First-principles data

formula  symmetry  system  method  remark  result
tetragonal CuMn<sub>2</sub>InS<sub>4</sub>  I-42m, tetragonal  on the lattice of CuMn2InSe4  TASK  -  magnetic moment 0.00 μB/atom
Mg2HgZnS4  P-4m2  -  HSE06  -  calculated electronic band gap 2.65 eV
hexagonal TaPdSi  P-62m, hexagonal  -  PBEsol  -  D(E) averaged from about 0.2 eV below to about 0.2 eV above E<sub>F</sub> 0.788 states/eV per atom; G<sub>H</sub> 105.4 GPa; VRH-averaged elastic modulus E 272.9 GPa; C11 355.1 GPa; C12 153.8 GPa; C13 169.2 GPa
PtAl4  R-3m  -  HSE06  -  bulk modulus B 107 GPa
PdCu6Ge  P-6m2  -  MACE-MPA-0 (machine-learned potential)  -  bulk modulus B 131 GPa
tetragonal Zr<sub>2</sub>TiAuN  P4/mmm, tetragonal  -  MACE-MPA-0 (machine-learned potential)  without LO-TO splitting  highest-frequency Γ mode without LO–TO splitting 387 cm-1
tetragonal Cu<sub>2</sub>CdCl<sub>4</sub>  P-42m, tetragonal  -  HSE06  -  calculated electronic band gap 2.46 eV
cubic Sn<sub>3</sub>SiGe<sub>4</sub>  P-43m, cubic  -  r2SCAN+SOC  -  cell volume per atom 26.7 Å³ per atom
tetragonal Cs<sub>2</sub>ZnH<sub>4</sub>  I4/mmm, tetragonal  -  WC  -  cell volume per atom 17.5 Å³ per atom
monoclinic GaSc<sub>3</sub>SeTe<sub>5</sub>  Pm, monoclinic  -  r2SCAN+rVV10  -  D(E) averaged from about 0.2 eV below to about 0.2 eV above E<sub>F</sub> 0.084 states/eV per atom
rhombohedral CsPbCl<sub>3</sub>  R-3c, rhombohedral  on the lattice of CsPbBr3  HSE06  -  calculated electronic band gap 3.37 eV
orthorhombic AcLuSe<sub>3</sub>  Cmcm, orthorhombic  -  r²SCAN  without LO-TO splitting  highest-frequency Γ mode without LO–TO splitting 212 cm-1